Computed values

Calculations on Hf3SiO8 in Immm (+1.6% uniaxial strain along [010]) with PBEsol yield a length of lattice vector a of 6.146 Å, a b-axis lattice constant of 6.656 Å, a lattice constant c of 6.617 Å, a ρ of 8.485 g/cm^3, an average nearest-neighbor distance ⟨dNN⟩ of 1.912 Å and a distance from silicon to the closest atom in its first coordination shell of 1.818 Å.

With PET-OMAD-S (machine-learned potential), we obtain for rhombohedral Ga3In4Sb7 in R3m (R3m order with 29% unlike pairs) a volume per atom of 32.0 Å³/atom.

Calculations on monoclinic Ge3SSe3Sn in Pm (+2.4% uniaxial strain along [010]) with HSE06@PBE yield a calculated E_gap of 1.24 eV.

Calculations on CdHgCl4 in C2/m with LDA yield a volume per atom of 23.2 Å³/atom.

Calculations on orthorhombic CoFeNiPt in Pmmm with PBEsol yield a volume per atom of 11.9 Å³/atom.

Calculations on Ba3SrTa2O9 in P-3m1 (+1% biaxial strain in the (11-20) plane) with HSE06@PBE yield a calculated E_gap of 5.19 eV.

With LDA, we obtain for orthorhombic Ga2InP3 in Imm2 (on the lattice of InGa2As3) an average nearest-neighbor distance ⟨dNN⟩ of 2.451 Å and a ⟨d⟩ from the P site to its 4 NNs of 2.492 Å.

With PBEsol, we obtain for monoclinic InGaO3 in C2/m (-1% uniaxial strain along [010]) a d_max from Ga to its first coordination shell of 1.874 Å and a mean transverse normal strain of 0.324 %.

Calculations on trigonal Al2InN3 in P3m1 with GW (G0W0 from PBE) yield a calculated E_gap of 2.14 eV.

Calculations on orthorhombic CrO4V in Imma with PBE yield a ρ of 4.078 g/cm^3, an average nearest-neighbor distance ⟨dNN⟩ of 1.773 Å, a length of lattice vector a of 5.774 Å, a b-axis lattice constant of 6.089 Å, a lattice constant c of 7.734 Å and a minimum nearest-neighbour distance for Cr of 1.973 Å.

With r²SCAN, we obtain for orthorhombic MoRu3Si3Ta2 in Amm2 a volume per atom of 14.4 Å³/atom.

Calculations on a sheet of FeS (+0.75% uniaxial strain in its plane, at right angles to a shortest lattice vector) with LDA yield a density of states N(E) averaged over approximately EF ± 0.2 eV of 0.482 states/eV per atom, a ΔE vs. the undeformed cell of 0.139 meV per atom and a uniaxial membrane stress (negative in compression) of 0.286 N/m.

With PBEsol, we obtain for rhombohedral C5Hf2V4 in R-3m a formation energy from the elements of -0.59 eV per atom.

Calculations on tetragonal Ce3HfO8 in P4/mmm (at 4.5 GPa) with LAK yield a calculated lowest direct bandgap of 2.276 eV.

With GFN1-xTB (tight binding), we obtain for trigonal GeSi2Sn3 in P3m1 (-0.5% biaxial strain in the (10-10) plane) a volume per atom of 27.6 Å³/atom.

Calculations on LiBiHf2O6 in Fm-3m with r2SCAN+rVV10 yield a calculated lowest direct bandgap of 1.431 eV.

Calculations on monoclinic B4Fe3Ni in Pm (+0.8% biaxial strain in the (010) plane) with optB88-vdW yield a calculated E_gap of 0.00 eV.

Calculations on cubic AuNb3 in Pm-3n with PBE yield a ρ of 11.00 g/cm^3, an average nearest-neighbor distance ⟨dNN⟩ of 2.696 Å, a length of lattice vector a of 5.236 Å and a ⟨d⟩ from the Nb site to its 14 NNs of 3.043 Å. As measured, it has a = 5.21 Å (A15).

Calculations on AuCu3-type LaSn3 (+1.5% uniaxial strain along [001]) with LDA (remark: without LO-TO splitting) yield a highest optical phonon frequency at Γ of 149 1/cm.

Calculations on cubic BaBiFeSe6Sr in F-43m (at 1.5 GPa) with PBEsol yield a total magnetic moment per atom of 0.28 μB per atom.

Calculations on HfMoN2 in P-6m2 (+1.5% shear strain between [11-20] and [0001]) with r²SCAN yield a density of states N(E) averaged over approximately EF ± 0.2 eV of 0.243 states/eV per atom and a Fermi velocity averaged over the Fermi surface of 2.390 10⁵ m/s.

Calculations on PbGeSSe in Pm with LDA (remark: doubtful: the gap is so narrow that the bands may be inverted) yield a hole eff. mass (directional harmonic avg.) of 0.325 m₀.

With MACE-MPA-0 (machine-learned potential), we obtain for tetragonal ordered Hf0.75Zr0.25O2 in I-42m (+1% uniaxial strain along [001]) a ΔE vs. the undeformed cell of 0.883 meV per atom and a uniaxial tensile stress (negative in compression) of 2.431 GPa.

With PBE, we obtain for CsLuS2 in R-3m a me* of 0.46 m₀.